r²SCAN+rVV10 predicts that the reaction H* + H* → H2(g) (recombinative desorption) at neighbouring atoms of two dimers in one row (Ge-H and Ge-H) on otherwise clean Si0.75Ge0.25(001)-(2×1) coherently strained to Si (−1.0% strain) (slab model with a 2.36 nm² lateral cell) (remark: one random arrangement of the alloy) has a H-H distance at the transition state (a bond that the reaction forms) of 1.04 Å, a Ge-H distance at the transition state (a bond that the reaction breaks, shorter of two) of 1.81 Å, a Ge-H distance at the transition state (a bond that the reaction breaks, longer of two) of 1.83 Å and a lower bound on the transition state's imaginary frequency of 899 cm-1.
r²SCAN+rVV10 predicts that the reaction O-H* + Si2H6 → O-SiH2(SiH3)* + H2 on amorphous SiO2 surface with an OH density of 4.1 nm⁻² (1.45 nm² of surface per supercell) (remark: one patch of a glass that a learned potential made; the slab has a lower form) has a H-H distance at the transition state (a bond that the reaction forms) of 1.04 Å, a Si-O distance at the transition state (a bond that the reaction forms) of 1.82 Å, a O-H distance at the transition state (a bond that the reaction breaks) of 1.17 Å, a Si-H distance at the transition state (a bond that the reaction breaks) of 1.73 Å, a lower bound on the transition state's imaginary frequency of 955 cm-1 and a zero-point correction to the transition-state energy (relative to the separated reactants) of -0.09 eV.
r²SCAN+rVV10 predicts that the reaction H* + H* → H2(g) (recombinative desorption) with one atom from each of two neighbouring top atoms that aren't dimerised (GeH-H and GeH-H) on H-covered Si(001)-2×1, with its top layer of Ge (slab model with a 2.36 nm² lateral cell) has a H-H distance at the transition state (a bond that the reaction forms) of 0.78 Å, a Ge-H distance at the transition state (a bond that the reaction breaks, shorter of two) of 2.15 Å, a Ge-H distance at the transition state (a bond that the reaction breaks, longer of two) of 2.64 Å and a lower bound on the transition state's imaginary frequency of 477 cm-1.
r²SCAN+rVV10 gives the reaction AsH2* + H* → AsH* + H2(g) (elimination from an adsorbed fragment; the group's H leaves with the other site's H) at two neighbouring rebonded atoms at a step's foot (Si-AsH2 and Si-H) on otherwise H-covered Si(001)-2×1 with rebonded SB steps (4.73 nm² cell) a H-H distance at the transition state (a bond that the reaction forms) of 0.77 Å, a As-H distance at the transition state (a bond that the reaction breaks) of 2.54 Å, a Si-H distance at the transition state (a bond that the reaction breaks) of 2.50 Å and a lower bound on the transition state's imaginary frequency of 243 cm-1.